formula; space group; case; functional; result
half-Heusler lithium zinc phosphide; -; -; HSEsol; ΔH_f -0.64 eV atom⁻¹
chalcopyrite MgSiAs2; I-42d; temperature: 300, mass of: Mg, mass: 65.4; Boltzmann equation in r2SCAN, with Mg's mass set to 65.4; "r2SCAN Boltzmann-transport lattice thermal conductivity κ_lat at 300 K, averaged over x, y and z, with the mass of one element artificially changed 13.20 W/m-K; r2SCAN Boltzmann-transport lattice thermal conductivity κ_l along the best-conducting direction at 300 K after mass substitution on one element 13.60 W/m-K; r2SCAN BTE phonon thermal conductivity κ_ph in the direction of poorest heat conduction at 300 K, with one element assigned a different mass 12.40 W/m-K; r2SCAN-BTE phonon thermal conductivity anisotropy factor (highest/lowest direction) at 300 K after changing the atomic mass of one element 1.10; direction-averaged κ_L at 300 K without isotope scattering (r2SCAN phonon BTE, modified atomic mass for one element) 13.58 W/m-K; mean phonon Γ/ω at 300 K (r2SCAN BTE, atomic mass of one species altered) 0.60 %"
Bi4As3Se; Pm, #6; -; DFT-PBEsol; "D_calc 8.77 g/cm^3; formation energy ΔE_cp relative to the most competing phases 35 meV/atom; density of states at the Fermi energy 0.39 per eV per atom"
InSbO4; P2/c; -; DFT-r2SCAN; magnetization M 0.00 Bohr magnetons per atom